We ran rev-vdW-DF2 on Al(Me-amd)(C2H5)(a) → Al(C2H5)(a) + Me-amd(a) over RuAl(110) with Al/Ru termination (Me-amd: N,N'-dimethylacetamidinate) (remark: this method missed its lab check) and found that its forward activation barrier from the adsorbed reactant is 0.32 eV.